Computed values

With DFT (PBE), we obtain for AlW4C5 (P6_3/mmc) a calculated bandgap energy of 0.00 eV.

With DFT (r2SCAN), we obtain for Pd3KAs2 (R-3m) a volume per atom of 22.5 Å3/atom.

Calculations on CrAsS (Pca2_1) with DFT (r2SCAN) yield a crystal density of 5.02 g/cm^3, a formation energy with respect to competing phases of 55 meV atom⁻¹ and a cohesive energy of 3.72 eV atom⁻¹.

Calculations on Co4Tl2O7 (Imm2) with r2SCAN+U yield a volume per atom of 13.6 Å3/atom.

Calculations on Cs2HfTe3 (C2/c) with r2SCAN+rVV10 yield a crystal density of 5.23 g/cm^3 and a cohesive energy of 3.85 eV atom⁻¹.

Calculations on YPbCl5 (Cc) with r2SCAN+rVV10 yield a formation energy of -2.15 eV atom⁻¹.

Calculations on MnNaP2O7 (P1) with r2SCAN+U yield a crystal density of 3.43 g/cm^3 and a formation energy with respect to competing phases of 32 meV atom⁻¹.

Calculations on Mg2YRbSe4 (R-3m) with r2SCAN+rVV10 yield a volume per atom of 28.3 Å3/atom.

Calculations on Mn3Lu2Si5 (P4/mnc) with DFT (r2SCAN) (remark: the magnetic order is undecided) yield a magnetization M of 0.17 μB per atom.

With r2SCAN+D4, we obtain for P2Cl5IBr2 (Cm) a magnetization M of 0.00 μB per atom.

With DFT (r2SCAN), we obtain for Os2InO6 (P4_2/mnm) a magnetization M of 0.00 μB per atom.

With DFT (r2SCAN), we obtain for Au4CsGe (Cmcm) (spin-unpolarized) a calculated bandgap energy of 0.00 eV.